Calculations on Y2PtTe [#160] with PET-OMAD-S (machine-learned potential) yield a C44 of 43.25 GPa, a polycrystalline Poisson's ratio ν (Hill average) of 0.304, a speed of sound (longitudinal, polycrystalline) of 3.754 km s⁻¹, a transverse sound velocity vt of the polycrystalline aggregate of 1.992 km s⁻¹ and a Debye temperature derived from elastic moduli of 223.2 K. Calculations on BaSrLa8Mg2 [#139] with SevenNet-l3i5 (machine-learned potential) yield a bulk modulus B of 25 GPa.